Calculated properties

vdW-DF-cx run on Mo₆NaSe₈ [R3̄], +3% biaxial strain in the (10-10) plane, other dimensions held finished: density of states within about 0.4 eV of the Fermi energy = 0.515 states/eV per atom